Computed values

Crystal & Case & Theory & Remark & Thermochemical threshold energy at 0 K [eV] \\
\hline
gas-phase dissociative ionization e⁻ + Si(vinyl)Cl2 → Si(vinyl)Cl + Cl⁺ + 2 e⁻ & - & CCSD(T)//ωB97X-D3(BJ) & not checked against measurements & 16.07 \\
the gas-phase dissociative electron attachment e⁻ + As(NH2)2 → As(NH2) + NH2⁻ & - & ωB97M-V//ωB97X-D3(BJ) & not checked against measurements; a ground state's spin is unsure & 2.17 \\
gas-phase dissociative ionization e⁻ + SiMe2(NHMe) → SiMe2 + NHMe⁺ (rearranged) + 2 e⁻ & - & r2SCAN-D4//ωB97X-D3(BJ) & not checked against measurements & 9.45 \\
gas-phase DEA reaction CF3CF=CH2 + e⁻ → CF3CFCH + H⁻ & parent molecule: 2,3,3,3-tetrafluoropropene & PBE0-D3(BJ)//ωB97X-D3(BJ) & not checked against measurements & 4.21 \\
gas-phase dissociative electron attachment e⁻ + RuCpH → RuH⁻ + Cp & - & PBE0-D3(BJ)//ωB97X-D3(BJ) & not checked against measurements & 3.00 \\
I⁻ + CFClI⁺ ion-pair channel of gas-phase CFClI2 under electron impact & - & CCSD(T)//ωB97X-D3(BJ) & not checked against measurements & 6.76 \\
gas-phase ion-pair formation e⁻ + RhCp(CO)(PH3) → Rh(CO)(PH3)⁺ + Cp⁻ + e⁻ & - & r2SCAN-D4//ωB97X-D3(BJ) & not checked against measurements; a ground state's spin is unsure & 8.95 \\
gas-phase dissociative ionization e⁻ + Ir(MeCp)(cod) → Ir(cod) + MeCp⁺ + 2 e⁻ & cod: 1,5-cyclooctadiene & PBE0-D3(BJ)//ωB97X-D3(BJ) & not checked against measurements; a ground state's spin is unsure & 12.81 \\
gas-phase dissociative ionization e⁻ + Hdmap → CH3CH(CH2)OH⁺ (rearranged) + NMe2 + 2 e⁻ & parent molecule: 1-dimethylamino-2-propanol & CCSD(T)//ωB97X-D3(BJ) & - & 9.32 \\
the gas-phase dissociative electron attachment e⁻ + PbH3 → PbH2⁻ + H & - & B2GP-PLYP-D3(BJ)//ωB97X-D3(BJ) & not checked against measurements & 0.23 \\
the gas-phase dissociative electron attachment e⁻ + Fe(CO)3(PH3) → Fe(CO)3⁻ + PH3 & - & ωB97M-V//ωB97X-D3(BJ) & not checked against measurements; a ground state's spin is unsure & -0.20 \\
FeO⁻ formation by electron attachment to gas-phase FeOCl with loss of a neutral chlorine atom & - & PBE0-D3(BJ)//ωB97X-D3(BJ) & not checked against measurements; a ground state's spin is unsure & 2.61 \\